Simulation summary

We ran rev-vdW-DF2 on HfH(cyclo[CCHCHCHCH]) adsorbed on Hf/N-terminated HfN(100) and found that its Hf–H bond distance in the adsorbate is 2.01 Å.